Computed values

amorphous phase of In-Ga-Zn-O with 1:1:2 cation stoichiometry, Ga atom (bonded to 4 O; 3.60 Å from the defect) at an O vacancy holding one H (charge +1; as H on metal; the missing O was bonded to 1 In and 3 Zn; nearest metals Zn at 1.8 Å, In at 2.1 Å, Zn at 2.3 Å, Zn at 2.5 Å and Zn at 3.6 Å) by r2SCAN (remark: not checked against measurements; a learned potential made the glass; without the cell's charged background, about 0.2 eV higher per unit of positive charge; with the core hole its sign may differ) → initial-state gallium 1s core-electron binding energy minus its mean value in the film without defects 0.02 eV, initial-state chemical shift of the Ga 1s XPS binding energy from the same atom's defect-free value 0.23 eV
amorphous Ga-Zn oxide (Ga:Zn = 1:1), Ga atom (bonded to 4 O; 3.34 Å from the defect) at interstitial H (charge -1; as H on metal; nearest metals Zn at 1.7 Å, Zn at 1.9 Å, Zn at 2.3 Å, Zn at 2.8 Å and Zn at 3.0 Å) by r2SCAN (remark: not checked against measurements; a learned potential made the glass; usually not the lowest form at this charge; includes a lasting rearrangement of the glass; without the cell's charged background, about 0.2 eV higher per unit of positive charge; with the core hole its sign may differ) → initial-state gallium 1s core-electron binding energy minus its mean value in the film without defects 0.16 eV, initial-state chemical shift of the Ga 1s XPS binding energy from the same atom's defect-free value 0.03 eV
amorphous phase of In-Ga-Zn-O with 3:1:1 cation stoichiometry, Ga atom (with a share of the trapped electrons; neighbours O at 1.87, 1.90 and 1.91 Å; nearest metal In at 2.73 Å; 1.7 Å from the defect) at an O vacancy (charge 0; the missing O was bonded to 2 In, 1 Ga and 1 Zn; nearest metals In at 1.4 Å, Ga at 1.7 Å, Zn at 2.5 Å, In at 2.5 Å and In at 3.7 Å) by r2SCAN (remark: not checked against measurements; a learned potential made the glass; with the core hole its sign may differ) → initial-state gallium 1s core-electron binding energy minus its mean value in the film without defects 0.06 eV, initial-state chemical shift of the Ga 1s XPS binding energy from the same atom's defect-free value 0.19 eV
amorphous phase of In-Ga-Zn-O with 1:1:4 cation stoichiometry, Ga atom (bonded to 4 O; 3.44 Å from the defect) at an O vacancy holding one H (charge +1; as H on metal; the missing O was bonded to 2 Ga and 1 Zn; nearest metals Zn at 1.9 Å, Ga at 1.9 Å, Ga at 1.9 Å, Ga at 3.2 Å and Ga at 3.4 Å) by r2SCAN (remark: not checked against measurements; a learned potential made the glass; without the cell's charged background, about 0.2 eV higher per unit of positive charge; with the core hole its sign may differ) → initial-state gallium 1s core-electron binding energy minus its mean value in the film without defects 0.38 eV, initial-state chemical shift of the Ga 1s XPS binding energy from the same atom's defect-free value 0.04 eV
amorphous phase of In-Ga-Zn-O with 4:2:3 cation stoichiometry, Ga atom (bonded to 4 O; 2.48 Å from the defect) at interstitial H (charge -1; as a hydroxyl; nearest metals Zn at 2.4 Å, Zn at 2.4 Å, Ga at 2.5 Å, Zn at 2.6 Å and Ga at 2.8 Å) by r2SCAN (remark: not checked against measurements; a learned potential made the glass; it may ionize in a larger cell; metals trap two of the electrons, and in HSE06 such forms are almost never as stable as charge +1; without the cell's charged background, about 0.2 eV higher per unit of positive charge; with the core hole its sign may differ) → initial-state gallium 1s core-electron binding energy minus its mean value in the film without defects -0.24 eV, initial-state chemical shift of the Ga 1s XPS binding energy from the same atom's defect-free value 0.02 eV
amorphous phase of In-Ga-Zn-O with 3:2:1 cation stoichiometry, Ga atom (bonded to 4 O; 3.70 Å from the defect) at an O vacancy (charge 0; the missing O was bonded to 2 In and 2 Ga; nearest metals In at 1.9 Å, Ga at 2.2 Å, In at 2.3 Å, Ga at 2.4 Å and In at 2.9 Å) by r2SCAN (remark: not checked against measurements; a learned potential made the glass; with the core hole its sign may differ) → initial-state gallium 1s core-electron binding energy minus its mean value in the film without defects 0.17 eV, initial-state chemical shift of the Ga 1s XPS binding energy from the same atom's defect-free value 0.10 eV
am-Ga2O3, Ga atom (bonded to 5 O; 3.14 Å from the defect) at interstitial H (charge -1; as H on metal; nearest metals Ga at 1.5 Å, Ga at 2.7 Å, Ga at 2.9 Å, Ga at 3.1 Å and Ga at 3.4 Å) by r2SCAN (remark: not checked against measurements; a learned potential made the glass; usually not the lowest form at this charge; without the cell's charged background, about 0.2 eV higher per unit of positive charge; with the core hole its sign may differ) → initial-state gallium 1s core-electron binding energy minus its mean value in the film without defects -0.18 eV, initial-state chemical shift of the Ga 1s XPS binding energy from the same atom's defect-free value -0.01 eV
a-In-Ga-O (cation ratio In:Ga = 2:1), Ga atom (bonded to 4 O; 2.60 Å from the defect) at an O vacancy holding one H (charge +1; as H on metal; the missing O was bonded to 2 In and 1 Ga; nearest metals In at 1.9 Å, In at 2.1 Å, Ga at 2.6 Å, Ga at 3.1 Å and Ga at 3.3 Å) by r2SCAN (remark: not checked against measurements; a learned potential made the glass; without the cell's charged background, about 0.2 eV higher per unit of positive charge; with the core hole its sign may differ) → initial-state gallium 1s core-electron binding energy minus its mean value in the film without defects -0.47 eV, initial-state chemical shift of the Ga 1s XPS binding energy from the same atom's defect-free value -0.19 eV
a-In-Ga-O (cation ratio In:Ga = 1:1), Ga atom (bonded to 5 O; 3.29 Å from the defect) at interstitial H (charge +1; as a hydroxyl; nearest metals Ga at 2.4 Å, In at 2.6 Å, Ga at 2.9 Å, In at 3.0 Å and In at 3.2 Å) by r2SCAN (remark: not checked against measurements; a learned potential made the glass; without the cell's charged background, about 0.2 eV higher per unit of positive charge; with the core hole its sign may differ) → initial-state gallium 1s core-electron binding energy minus its mean value in the film without defects 0.23 eV, initial-state chemical shift of the Ga 1s XPS binding energy from the same atom's defect-free value 0.13 eV
InGaZnO4 (amorphous, low density, 4.75 g/cm³), Ga atom (neighbours O at 1.87, 1.87 and 1.90 Å; H at 1.58 Å; nearest metal Ga at 2.81 Å; 1.58 Å from the defect) at an O vacancy holding one H (charge -1; as H on metal; the missing O was bonded to 1 Ga and 2 Zn; nearest metals Ga at 1.8 Å, Zn at 2.3 Å, Zn at 2.7 Å, In at 3.1 Å and Ga at 3.8 Å) by r2SCAN (remark: not checked against measurements; a learned potential made the glass; metals trap two of the electrons, and in HSE06 such forms are almost never as stable as charge +1; without the cell's charged background, about 0.2 eV higher per unit of positive charge; with the core hole its sign may differ) → initial-state gallium 1s core-electron binding energy minus its mean value in the film without defects 0.73 eV, initial-state chemical shift of the Ga 1s XPS binding energy from the same atom's defect-free value 0.34 eV
amorphous phase of In-Ga-Zn-O with 1:4:1 cation stoichiometry, Ga atom (neighbours O at 1.84, 1.85 and 1.85 Å; H at 1.54 Å; nearest metal Zn at 2.90 Å; 1.54 Å from the defect) at an O vacancy holding one H (charge -1; as H on metal; the missing O was bonded to 1 In and 2 Ga; nearest metals Ga at 1.5 Å, In at 1.6 Å, Ga at 2.3 Å, Ga at 3.3 Å and Zn at 3.6 Å) by r2SCAN (remark: not checked against measurements; a learned potential made the glass; metals trap two of the electrons, and in HSE06 such forms are almost never as stable as charge +1; without the cell's charged background, about 0.2 eV higher per unit of positive charge; with the core hole its sign may differ) → initial-state gallium 1s core-electron binding energy minus its mean value in the film without defects -0.15 eV, initial-state chemical shift of the Ga 1s XPS binding energy from the same atom's defect-free value -0.16 eV
amorphous phase of In-Ga-Zn-O with 1:3:2 cation stoichiometry, Ga atom (bonded to 4 O; 3.28 Å from the defect) at interstitial H (charge -1; as H on metal; nearest metals Zn at 1.7 Å, Zn at 1.7 Å, Zn at 2.4 Å, Zn at 3.1 Å and In at 3.1 Å) by r2SCAN (remark: not checked against measurements; a learned potential made the glass; usually not the lowest form at this charge; without the cell's charged background, about 0.2 eV higher per unit of positive charge; with the core hole its sign may differ) → initial-state gallium 1s core-electron binding energy minus its mean value in the film without defects -0.12 eV, initial-state chemical shift of the Ga 1s XPS binding energy from the same atom's defect-free value -0.07 eV
a-In-Ga-O (cation ratio In:Ga = 1:5), Ga atom (bonded to 4 O; 3.99 Å from the defect) at an O vacancy holding one H (charge +1; as H on metal; the missing O was bonded to 3 Ga; nearest metals Ga at 1.8 Å, Ga at 2.2 Å, Ga at 2.3 Å, Ga at 2.8 Å and Ga at 3.4 Å) by r2SCAN (remark: not checked against measurements; a learned potential made the glass; without the cell's charged background, about 0.2 eV higher per unit of positive charge; with the core hole its sign may differ) → initial-state gallium 1s core-electron binding energy minus its mean value in the film without defects 0.08 eV, initial-state chemical shift of the Ga 1s XPS binding energy from the same atom's defect-free value -0.04 eV
amorphous phase of In-Ga-Zn-O with 2:3:1 cation stoichiometry, Ga atom (bonded to 5 O; 3.41 Å from the defect) at interstitial H (charge +1; as a hydroxyl; nearest metals Ga at 2.4 Å, Ga at 2.7 Å, In at 2.7 Å, Zn at 2.8 Å and Ga at 2.9 Å) by r2SCAN (remark: not checked against measurements; a learned potential made the glass; without the cell's charged background, about 0.2 eV higher per unit of positive charge; with the core hole its sign may differ) → initial-state gallium 1s core-electron binding energy minus its mean value in the film without defects -0.20 eV, initial-state chemical shift of the Ga 1s XPS binding energy from the same atom's defect-free value 0.12 eV
amorphous In-Ga-Zn oxide (In:Ga:Zn = 2:2:1), Ga atom (bonded to 4 O; 3.27 Å from the defect) at interstitial H (charge -1; as H on metal; nearest metals In at 1.7 Å, Ga at 2.5 Å, Ga at 2.6 Å, Ga at 3.3 Å and Ga at 3.3 Å) by r2SCAN (remark: not checked against measurements; a learned potential made the glass; the structure isn't a minimum in HSE06; usually not the lowest form at this charge; without the cell's charged background, about 0.2 eV higher per unit of positive charge; with the core hole its sign may differ) → initial-state gallium 1s core-electron binding energy minus its mean value in the film without defects -0.51 eV, initial-state chemical shift of the Ga 1s XPS binding energy from the same atom's defect-free value -0.34 eV
a-In-Ga-O (cation ratio In:Ga = 1:2), Ga atom (bonded to 5 O; 2.08 Å from the defect) at an O vacancy holding one H (charge +1; as H on metal; the missing O was bonded to 1 In and 3 Ga; nearest metals Ga at 2.1 Å, Ga at 2.1 Å, In at 2.2 Å, Ga at 2.4 Å and Ga at 3.2 Å) by r2SCAN (remark: not checked against measurements; a learned potential made the glass; without the cell's charged background, about 0.2 eV higher per unit of positive charge; with the core hole its sign may differ) → initial-state gallium 1s core-electron binding energy minus its mean value in the film without defects 0.50 eV, initial-state chemical shift of the Ga 1s XPS binding energy from the same atom's defect-free value 0.22 eV
amorphous phase of In-Ga-Zn-O with 1:2:1 cation stoichiometry, Ga atom (bonded to 4 O; 3.95 Å from the defect) at interstitial H (charge -1; as a hydroxyl; nearest metals In at 2.6 Å, Ga at 2.6 Å, In at 2.6 Å, Ga at 2.9 Å and Ga at 3.3 Å) by r2SCAN (remark: not checked against measurements; a learned potential made the glass; metals trap two of the electrons, and in HSE06 such forms are almost never as stable as charge +1; includes a lasting rearrangement of the glass; without the cell's charged background, about 0.2 eV higher per unit of positive charge; with the core hole its sign may differ) → initial-state gallium 1s core-electron binding energy minus its mean value in the film without defects 0.30 eV, initial-state chemical shift of the Ga 1s XPS binding energy from the same atom's defect-free value 0.02 eV
amorphous In-Ga-Zn oxide (In:Ga:Zn = 2:1:2), Ga atom (bonded to 4 O; 3.28 Å from the defect) at an O vacancy holding one H (charge +1; as H on metal; the missing O was bonded to 3 In and 1 Zn; nearest metals Zn at 1.8 Å, In at 2.2 Å, In at 2.4 Å, In at 2.6 Å and In at 3.2 Å) by r2SCAN (remark: not checked against measurements; a learned potential made the glass; without the cell's charged background, about 0.2 eV higher per unit of positive charge; with the core hole its sign may differ) → initial-state gallium 1s core-electron binding energy minus its mean value in the film without defects -0.21 eV, initial-state chemical shift of the Ga 1s XPS binding energy from the same atom's defect-free value -0.21 eV
amorphous phase of In-Ga-Zn-O with 2:1:1 cation stoichiometry, Ga atom (bonded to 4 O; 3.77 Å from the defect) at an O vacancy holding one H (charge -1; as H on metal; the missing O was bonded to 3 In and 1 Zn; nearest metals Ga at 1.6 Å, In at 1.7 Å, In at 2.4 Å, Zn at 3.0 Å and In at 3.6 Å) by r2SCAN (remark: not checked against measurements; a learned potential made the glass; metals trap two of the electrons, and in HSE06 such forms are almost never as stable as charge +1; without the cell's charged background, about 0.2 eV higher per unit of positive charge; with the core hole its sign may differ) → initial-state gallium 1s core-electron binding energy minus its mean value in the film without defects -0.33 eV, initial-state chemical shift of the Ga 1s XPS binding energy from the same atom's defect-free value 0.02 eV
a-Ga-Zn-O (cation ratio Ga:Zn = 2:1), Ga atom (bonded to 4 O; to 5 O without the defect; 1.90 Å from the defect) at an O vacancy (charge +2; the missing O was bonded to 1 Ga and 2 Zn; nearest metals Ga at 1.9 Å, Zn at 2.9 Å, Ga at 2.9 Å, Zn at 3.0 Å and Zn at 3.1 Å) by r2SCAN (remark: not checked against measurements; a learned potential made the glass; without the cell's charged background, about 0.2 eV higher per unit of positive charge; with the core hole its sign may differ) → initial-state gallium 1s core-electron binding energy minus its mean value in the film without defects -0.18 eV, initial-state chemical shift of the Ga 1s XPS binding energy from the same atom's defect-free value 0.48 eV
a-Ga-Zn-O (cation ratio Ga:Zn = 1:2), Ga atom (bonded to 4 O; 3.19 Å from the defect) at an O vacancy holding one H (charge +1; as H on metal; the missing O was bonded to 2 Ga and 1 Zn; nearest metals Ga at 1.8 Å, Zn at 1.9 Å, Zn at 2.5 Å, Ga at 3.2 Å and Zn at 3.6 Å) by r2SCAN (remark: not checked against measurements; a learned potential made the glass; includes a lasting rearrangement of the glass; without the cell's charged background, about 0.2 eV higher per unit of positive charge; with the core hole its sign may differ) → initial-state gallium 1s core-electron binding energy minus its mean value in the film without defects 0.42 eV, initial-state chemical shift of the Ga 1s XPS binding energy from the same atom's defect-free value 0.23 eV
amorphous phase of In-Ga-Zn-O with 1:3:6 cation stoichiometry, Ga atom (bonded to 4 O; to 5 O without the defect; 2.26 Å from the defect) at an O vacancy holding one H (charge +1; as H on metal; the missing O was bonded to 2 Ga and 2 Zn; nearest metals Ga at 1.8 Å, Ga at 2.3 Å, Zn at 2.3 Å, Zn at 2.5 Å and Zn at 3.2 Å) by r2SCAN (remark: not checked against measurements; a learned potential made the glass; without the cell's charged background, about 0.2 eV higher per unit of positive charge; with the core hole its sign may differ) → initial-state gallium 1s core-electron binding energy minus its mean value in the film without defects 0.60 eV, initial-state chemical shift of the Ga 1s XPS binding energy from the same atom's defect-free value 0.50 eV